{"compound": "reconstructed amorphous InGaZnO4 with OH", "system": "recoil ejection of H from the surface, kick along the outward normal to the H atom, which has 1 H-O bond to the surface and is outermost, 1.16 nm² cell at 0 K", "method": "r2SCAN molecular dynamics", "remark": "not checked against measurements; a learned potential made the glass", "outward kinetic energy of escaped hydrogen (estimated, 6.049 eV recoil) [eV]": 0.10, "outward kinetic energy of escaped hydrogen (estimated, 7.474 eV recoil) [eV]": 1.84}